Computed values

triclinic ordered Zn₀.₆₂₅Cd₀.₃₇₅Te (No. 1) / GGA-PBEsol / alloy formation enthalpy from the I4/m parent compounds ZnTe and CdTe 8.960 meV atom⁻¹ / hole effective mass m_h* harmonically averaged over directions 0.282 m₀